Simulation summary

PBE gives the (110) surface of zinc-blende GaAs (space group F-43m) (6.1 Å film) an average distance from each atom to its closest neighbor of 2.487 Å, a geometric slab thickness excluding atomic radii of 4.551 Å and a shortest interatomic distance of 2.473 Å.
PBE+D3 gives a sheet of monoclinic GaTe (space group C2/m) (1 layer) (remark: doubtful: it includes the strain energy of another functional's geometry) a cleavage energy Ecl of 0.38 J/m².
PET-OMAD-S (machine-learned potential) predicts that a neutral Sr vacancy in trigonal SrGe2 (Ge-rich limit, 27-atom supercell) has an energy of formation of 0.73 eV.
PBE+D3(BJ) gives a P substitutional on S (site 1 of 2) in GeSSe (space group P3m1) (12.5% P substitution) a mean density of states in a window of roughly ±0.4 eV centred on EF of 0.290 states/eV per atom.
PBEsol gives WMoO6 (space group P21) a unit-cell edge length a of 3.904 Å, a b of 7.597 Å, a lattice constant c of 7.379 Å, a ρ_calc of 5.703 g/cm3, an average distance from each atom to its closest neighbor of 1.778 Å and a β (conventional cell) of 90.02 degrees.
LDA gives Hf2TiCN2 (space group Imm2) (remark: doubtful: it includes the strain energy of another functional's geometry) a formation energy of -1.96 eV atom⁻¹.
HSE06 gives a sheet of GeAs an ionization potential (IP) of 5.63 eV.
PBEsol predicts that the ordered Hf0.8Ti0.2N(110) surface (space group I4/mmm) (8.9 Å thick layer) has a mean density of states in a window of roughly ±0.2 eV centred on EF of 0.442 states/eV per atom.
GFN1-xTB (tight binding) predicts that a neutral Ge vacancy (site 4 of 6) in Ge3C (space group P3m1) (supercell size: 32 atoms) has a mean density of states in a window of roughly ±0.4 eV centred on EF of 0.180 states/eV per atom.
LAK predicts that the zinc-blende Si0.5Ge0.5(110) surface (slab thickness 9.9 Å, H-passivated) has an ionization potential (IP) of 4.77 eV.
PBE gives the (10-10) surface of nickel molybdenum phosphide (NiMoP2) (space group P63/mmc) (14.5 Å thick layer) a surface energy γ of 1.62 J/m².
PET-OMAD-S (machine-learned potential) predicts that the ordered Ta0.25Nb0.75(110) surface (space group Fm-3m) (4.7 Å thick layer) has a surface energy γ of 2.25 J/m².